First-principles data

Bi2Sb2STe5 in P1, neutral Sb-on-Te antisite (site 1 of 5), 30-atom cell, from the pure elements | PET-OMAD-S (machine-learned potential) | defect formation energy 0.43 eV
InGa₂Al₃N₆ in Cm, In_Ga⁰ center (site 2 of 2), 36-site supercell, all Δμ = 0 relative to the elemental phases | LAK (remark: doubtful: it includes the strain energy of another functional's geometry) | defect formation energy 1.23 eV
dhcp Al in P6₃/mmc, Va_Al⁰ center (site 2 of 2), 36-site supercell, all Δμ = 0 relative to the elemental phases | PET-MAD-S 1.6 (machine-learned potential) | defect formation energy 0.73 eV
BiSb₃Se₂Te₄, Va_Se⁰ center (next to 2 Bi and 4 Sb) in a sheet, 20-site supercell, all Δμ = 0 relative to the elemental phases | PBEsol (remark: doubtful) | defect formation energy 1.88 eV
K₂TaNbO₆ in Fm-3m, Va_K⁰ center, 30-site supercell, all Δμ = 0 relative to the elemental phases | PBE (remark: doubtful: it includes the strain energy of another functional's geometry) | defect formation energy 4.29 eV
Co in Fm-3m, neutral C interstitial, 27-atom cell, from the pure elements | RPBE (remark: doubtful: it includes the strain energy of another functional's geometry) | defect formation energy 1.13 eV
Mg₂SiO₄ in Pbam, Va_Si⁰ center, 28-site supercell, all Δμ = 0 relative to the elemental phases | MACE-MPA-0+D3(BJ) (machine-learned potential) | defect formation energy 13.55 eV
Mg₂TiGeO₆ in R3, Mg_Ge⁰ center, 40-site supercell, all Δμ = 0 relative to the elemental phases | PBE | defect formation energy 1.99 eV
ordered MoS₁.₅Se₀.₅ in P-3m1, Va_Mo⁰ center (next to 6 S), 36-site supercell, all Δμ = 0 relative to the elemental phases | PBE+D3(BJ) | defect formation energy 6.89 eV
YScTa₂O₈ in P2, Yᵢ⁰ center, 24-site supercell, all Δμ = 0 relative to the elemental phases | MACE-MPA-0 (machine-learned potential) | defect formation energy 2.90 eV
Zr₄ZnGeC₂ in P-6m2, Va_C⁰ center, 32-site supercell, all Δμ = 0 relative to the elemental phases | MACE-MPA-0 (machine-learned potential) | defect formation energy 2.75 eV
Cd3Se2Te in Cmc21, neutral Se-on-Cd antisite (next to 3 Se and 1 Te), 36-atom cell, from the pure elements | PET-OMAD-S (machine-learned potential) | defect formation energy 2.39 eV